Calculated properties

the gas-phase protolysis SiH3N(CH3)2 + CH3CH2OH → SiH2(N(CH3)2)(OCH2CH3) + H2; transition-state theory with Eckart tunneling on CCSD(T)//ωB97X-D3(BJ) (remark: the same calculation in ωB97M-V missed its lab check on rates); log10 k at 100 °C (high-pressure limit, k in cm³ molecule⁻¹ s⁻¹): -31.0; log10 k at 200 °C (high-pressure limit, k in cm³ molecule⁻¹ s⁻¹): -27.8; log10 k at 300 °C (high-pressure limit, k in cm³ molecule⁻¹ s⁻¹): -25.7; log10 k at 400 °C (high-pressure limit, k in cm³ molecule⁻¹ s⁻¹): -24.1
hydroxylated h-La2O3(0001) with 10.0 OH nm⁻², surface O atom (bonded to 3 La, and to Al of the adsorbate; 0.3 Å below the adsorbate-free surface's top heavy atom) beside the adsorbed product of the step O-AlMeCl* + H2O → O-AlCl(OH)* + CH4 (earlier: AlMe2Cl monomer binds at O-H and loses Me as CH4), coverage 0.83 per nm²; r2SCAN on r2SCAN+rVV10 geometries (remark: one of several forms of this termination; the surface is metastable, as it has a lower form; the product may have lower forms; a little less sure, as it converged slowly); Bader charge of O with the core hole (hole charge included): -0.88 e
amorphous mixed oxide of indium, gallium and zinc in the atomic proportions 1:3:2, In atom (bonded to 4 O; to 5 O without the defect; 2.35 Å from the defect) at an O vacancy holding one H (charge +1; as H on metal; the missing O was bonded to 2 In, 1 Ga and 1 Zn; nearest metals In at 2.0 Å, Zn at 2.1 Å, In at 2.4 Å, Ga at 3.0 Å and Ga at 3.3 Å); HSE06 on r2SCAN geometries (remark: such values missed their lab check, which had only other elements; a learned potential made the glass); nuclear quadrupole interaction constant C_Q(¹¹⁵In): 268 MHz
slab of Ge(110) whose top-layer atoms are each capped with one H, etch step (*Ge)(*GeH)2Ge• + CCl4(g) → (*Ge)(*GeH)2GeCl + CCl3(g) (the dangling bond taking Cl from CCl4), 1.36 nm² cell; rev-vdW-DF2//r2SCAN+rVV10 (remark: r2SCAN+rVV10 missed its lab check on barriers; semilocal DFT tends to lower or remove radicals' barriers); intrinsic activation barrier (referenced to the adsorbed reactants): 0.00 eV; barrier height relative to the separated reactants: -0.36 eV; reverse barrier from the adsorbed products: 0.66 eV; overall barrier height (greatest energy of any state above any preceding one, desorption steps included): 0.27 eV
cobalt monoaluminide (CoAl) (space group Pm-3m), He trapped at a vacancy of Al; PBEsol on rescaled r2SCAN geometries (remark: not checked against measurements; run without spin, though r2SCAN would give the crystal moments); log₁₀(N_vac/N_host) for a trapped He fraction of 0.5 at T = 100 °C: -46.0; log₁₀(N_vac/N_host) for a trapped He fraction of 0.5 at T = 400 °C: -25.5; log₁₀(N_vac/N_host) for a trapped He fraction of 0.5 at T = 800 °C: -15.9
TS2 for the aqueous HO2⁻ oxidation of the Si-Ge bond in the Si(GeH3)(OH)2-GeH3 cluster model of SiGe, 1 further explicit water, etchant at 1 mol/L, multistep oxidation; at this point: Ge-O forms, Si-Ge breaks, O-O breaks and H transfer; B3LYP-D4/C-PCM; length of the Si–Ge bond to the leaving group: 2.505 Å; magnitude of the imaginary wavenumber: 385 cm-1
pristine CoSi2(111) terminated by a complete Si–Co–Si triple layer, surface Co atom (bonded to 7 Si, and to I of the adsorbate; 0.5 Å below the adsorbate-free surface's top heavy atom) beside reacted HfI4 (split into HfI3 (on Co and Si) and I (on Co and Si)), coverage 0.91 per nm²; RPBE ΔSCF on r2SCAN+rVV10 geometries (remark: its lab check passed, but had no case like this; its calibration, in a metal, may not carry over; other products may be lower); BE(Co 2p3/2) relative to the Fermi edge with single-line experimental calibration: 778.37 eV
the reaction Co(acac)3* → Co(CH3C(O)CHC(CH2)O)(acac)2* + H* on Co/Si-terminated CoSi(100) precovered with 14.1 Si per nm², 1.56 nm² cell, acac: acetylacetonate; harmonic transition-state theory on rev-vdW-DF2 (remark: this method missed its lab check on clean surfaces' barriers; the surface itself rearranges; may be too fast, as any rise to the separated fragments isn't counted); log10 of the forward rate coefficient in s⁻¹ at 200 °C: 4.2; log10 of the forward rate coefficient in s⁻¹ at 300 °C: 6.0; log10 of the forward rate coefficient in s⁻¹ at 400 °C: 7.2; log10 γ at 300 °C, γ = reaction probability per gas-surface collision: -8.2
clean InAs(110) surface, reaction N (adatom) + As (top layer) → N (top layer) + As (adatom) (incorporation of an adatom), 1.57 nm² cell; r2SCAN+rVV10 (remark: not checked against measurements; includes a rearrangement of the surface); incorporation energy (negative if favorable): -0.17 eV
AlN (space group P63mc), (10-14) surface, wurtzite structure, 18.1 Å slab, relaxed in the 1×1 cell, cut between atomic planes 0.38 Å apart, with Al outermost on both sides, on one of the slab's two faces, for the Al atom 1.05 Å below the outermost atom; r²SCAN (remark: the clean faces are a reconstruction, which may need heat to form; may depend on the slab's thickness); vertical shift from the bulk lattice site (positive towards the vacuum): -0.18 Å; lateral displacement relative to the bulk-terminated position: 0.22 Å; q_Bader: 2.35 e; minimum Al-N distance: 1.782 Å; on-site magnetic moment m: 0.00 μ_B
calcium difluoride (CaF2) (space group Fm-3m), missing fluorine atom, net spin 1 μB at charge 0 and 0 μB at charge -1; HSE06; (0/-) acceptor level above the valence band: 8.55 eV; (0/-) acceptor level below the conduction band: 0.89 eV
diamond cubic elemental silicon, defect pair of substitutional antimony and substitutional sulfur, charge 0, spin 1/2, about C3v symmetry, nucleus: S with 3 Si at 2.31 Å, part of the defect, 2.31 Å from the atom with the most spin; DD-PBE0 on HSE06 geometries (remark: the cell is far too small for this state; the isotropic part lacks core polarization); isotropic ³³S hyperfine constant: 123 MHz; ³³S anisotropic hf interaction constant b (A_parallel = a_iso + 2b): 2.26 MHz